DFT results

formula  space group  case  theory  remark  result  measured
delafossite YCuO2  R-3m  +2% biaxial strain in the (0001) plane  DFT-PBEsol  -  V/N 15.4 Å3/atom  -
monoclinic FeO₂I  C2/m, #12  -  DFT-HSE06  -  calculated band-gap energy 0.00 eV  -
orthorhombic B₅Al₃PSb₇  Pmm2, #25  -  MACE-MPA-0 (machine-learned potential)  -  V/N 21.1 Å3/atom  -
triclinic LuSc₅Se₄P₄  P1̄, #2  -  MACE-MPA-0 (machine-learned potential)  -  V/N 22.8 Å3/atom  -
rhombohedral CoAu₂AgIn₂  R3m, #160  lattice parameters set to PdAu₂AgIn₂ values  DFT-HSE06  -  magnetic moment 0.42 μB/atom  -
cubic HfPdFeGa  F4̄3m, #216  -  DFT-HSE06  not the ground state  magnetic moment 0.43 μB/atom  -
orthorhombic GaAl₃P₂Sb₂  Amm2, #38  ε_[001] = -2%, uniaxial  DFT-PBEsol  -  conduction-band effective mass 0.14 m0  -
Cu2Ga2S3Te  C2  -  DFT-HSE06  -  calculated band-gap energy 1.84 eV  -
monoclinic SnSTe  P2/m, #10  -  DFT (LDA)  -  heat of formation -0.27 eV/atom  -
monoclinic HfSTe  P2/m, #10  -  r²SCAN+rVV10  -  minimum Hf–neighbor distance d_min 2.535 angstrom  -
cubic Ti₃SnC  Pm3̄m, #221  -  DFT-r2SCAN  -  heat of formation -0.68 eV/atom  -
cubic Cd₃HgTe₄  Pm3̄m, #221  -  DFT-HSE06  -  calculated band-gap energy 0.00 eV  Cd0.75Hg0.25Te (alloy, F-43m): optical gap = 1.15 eV (film, electrodeposited as x = 0.72, annealed at 300 C with Hg loss, optical absorption)